{"formula": "CrO", "sg": "P42/mmc", "xc": "WC", "remark": "not the ground state; without LO-TO splitting", "ω_max(Γ) [1/cm]": 638}
{"formula": "WVMo2S8", "sg": "P-6m2", "case": "keeping the WHfMo2S8 lattice", "xc": "r2SCAN+D3(BJ)", "lowest zone-centre optic mode frequency (negative when imaginary) [1/cm]": 18.21}
{"formula": "Nb4Mo3Pt", "sg": "Pmmm", "case": "+3% (001) biaxial strain", "xc": "MACE-MPA-0 (machine-learned potential)", "cell volume per atom [Å³/atom]": 17.4}
{"formula": "CaSn2N2", "sg": "R-3m", "xc": "rev-vdW-DF2", "calculated min. direct gap [eV]": 1.206}
{"formula": "Mg6HfO8", "sg": "Fm-3m", "xc": "HSE06", "m_e* [m0]": 0.37}
{"formula": "LiAlS2", "sg": "P-3m1", "xc": "PBEsol", "lowest zone-centre optic mode frequency (negative when imaginary) [1/cm]": 195.4, "ε_∞ (isotropic average)": 5.994, "average lattice thermal conductivity at room temperature [W/mK]": 6.151, "lattice thermal conductivity κ_⊥ (normal to c) at room temperature [W/mK]": 7.864, "κ_L along the c axis at room temperature [W/mK]": 2.725, "κ_l,avg (300 K, no isotope scattering) [W/mK]": 6.223}
{"formula": "Mg4Si3GeN8", "sg": "P1", "xc": "r2SCAN", "ΔH_f [eV/atom]": -1.21}
{"formula": "ZrCu2Pb2", "sg": "I4/mmm", "case": "keeping the ZrCu2Ge2 lattice", "xc": "WC", "calculated bandgap [eV]": 0.00}
{"formula": "HgMoO4", "sg": "C2/c", "case": "under uniaxial strain of +0.8% in the [100] direction", "xc": "WC", "E_strained − E_unstrained [meV atom⁻¹]": 0.349, "tension-positive uniaxial stress [GPa]": 1.063}
{"formula": "ordered Zr2.5Ti0.5Sn", "sg": "I4/mmm", "case": "shear strain of +1.5% between the [001] and [110] directions", "xc": "PET-OMat-S (machine-learned potential)", "lowest zone-centre optic mode frequency (negative when imaginary) [1/cm]": 59.77}
{"formula": "LaZnGa3", "sg": "I-4m2", "xc": "PBEsol", "DOS within ~0.2 eV of E_F [states/eV per atom]": 0.267, "modulus of rigidity (Hill average) [GPa]": 29.30, "VRH-averaged elastic modulus E [GPa]": 78.29, "C11 [GPa]": 125.7, "C12 [GPa]": 44.45, "C13 [GPa]": 62.03}
{"formula": "Pd3Cu", "sg": "P63/mmc", "xc": "SOGGA", "cell volume per atom [Å³/atom]": 13.7}
{"formula": "ordered Si0.25Ge0.75C", "sg": "Pm", "xc": "AM05", "remark": "doubtful: it includes the strain energy of another functional's geometry", "ΔH_f [eV/atom]": 0.82}
{"formula": "TiW5Al2C4", "sg": "P3m1", "xc": "PBEsol", "C33 [GPa]": 377.2, "C44 [GPa]": 123.3, "ν_VRH": 0.295, "longitudinal wave velocity of the polycrystalline aggregate [km s⁻¹]": 5.692, "transverse elastic wave velocity in the polycrystal [km s⁻¹]": 3.070, "θ_D^el [K]": 442.6}
{"formula": "MgCd3SeTe3", "sg": "Pmm2", "case": "under uniaxial strain of +2% in the [010] direction", "xc": "PBE0-1/3", "calculated bandgap [eV]": 2.91}
{"formula": "Zn2SnSiAs2P2", "sg": "P1", "xc": "PBEsol", "ΔH_f [eV/atom]": -0.20}
{"formula": "MgZnRh2N2", "sg": "P4/mmm", "xc": "r2SCAN", "C33 [GPa]": 592.8, "C44 [GPa]": 50.53, "ν_VRH": 0.328, "longitudinal wave velocity of the polycrystalline aggregate [km s⁻¹]": 5.878, "transverse elastic wave velocity in the polycrystal [km s⁻¹]": 2.974, "θ_D^el [K]": 434.5}
{"formula": "WRh4Al3", "sg": "P4/mmm", "xc": "PET-OMat-S (machine-learned potential)", "C44 [GPa]": 139.5, "ν_VRH": 0.264, "longitudinal wave velocity of the polycrystalline aggregate [km s⁻¹]": 6.096, "transverse elastic wave velocity in the polycrystal [km s⁻¹]": 3.452, "θ_D^el [K]": 476.3}
{"formula": "HgGa4Sb4Te", "sg": "R3m", "xc": "r2SCAN", "cell volume per atom [Å³/atom]": 30.0}
{"formula": "LiTaPtZn", "sg": "F-43m", "xc": "WC", "hole conductivity effective mass (directional harmonic mean) [m0]": 0.327}
{"formula": "Ba3Hf2TiO9", "sg": "P-3m1", "xc": "SevenNet-0 (machine-learned potential)", "remark": "without LO-TO splitting", "ω_max(Γ) [1/cm]": 757}
{"formula": "BaSrSe2O8", "sg": "P-3m1", "xc": "HSE06", "calculated bandgap [eV]": 5.97}
{"formula": "MgZnSSe", "sg": "Pmm2", "xc": "DD-r2SCANH", "calculated bandgap [eV]": 3.77}
{"formula": "Al4SeS3", "sg": "Cm", "xc": "rVV10", "remark": "doubtful", "m_e* [m0]": 0.46}